{"formula": "Ba5P4", "sg": "Cmce", "case": "(001) surface, 12.5 Å film", "xc": "HSE12s", "valence band maximum below the vacuum level [eV]": 2.2}
{"formula": "Sc6RuP2(10-10) surface", "sg": "P-62m", "case": "12.4 Å thick", "xc": "PBEsol", "work function Φ [eV]": 2.9}
{"formula": "CsCl-type RuAl", "case": "Pt on the Al site, 1/16 substitution", "xc": "PBEsol", "DOS within ~0.4 eV of E_F [states/eV per atom]": 0.795}
{"formula": "SnGeTe2", "sg": "Pmc21", "case": "sheet, 2 layers", "xc": "rVV10", "remark": "doubtful: the cells may differ in a second way, such as a distortion that only some of them made, so their differences needn't come from the stated change", "E_vac − E_CBM [eV]": 3.6}